α-cristobalite SiO$_2$ (101) slab, NH$_2$ coverage 4.9 nm⁻², etch step (*O)SiF3 + HF(g) + NH3(g) → *OH + NH3(g) + SiF4(g) (HF breaking the last Si-O back bond, with NH3 as the proton's relay; once the site has reacted with 2 HF), 1.63 nm² cell
functional: HSE06-D3(BJ)//r²SCAN+rVV10 with a ωB97M-V cluster correction
remark: r2SCAN+rVV10 missed its lab check on barriers; the surface is metastable, as it has a lower form
barrier height referenced to an intermediate: 0.81 eV
transition-state energy relative to the separated reactants: -0.66 eV
reverse barrier from an intermediate: 0.76 eV